1. zinc-blende SiC (3C, F-43m) with 3.7% Sn substitution on the C sublattice (1.8×10²¹ dopants/cm³), neutral dopants arranged periodically, fixed undoped r2SCAN cell, without spin-orbit interaction: r²SCAN (remark: not checked against measurements; the valence band edge is ill-defined) calculated mean energy of the Sn p level in the gap (above the valence band edge) 0.81 eV, calculated bottom of the Sn p level in the gap (above the valence band edge) -0.18 eV, calculated top of the Sn p level in the gap (above the valence band edge) 1.46 eV, Sn p gap-state occupancy 100 %, share on Sn of the Sn p level in the gap 34 %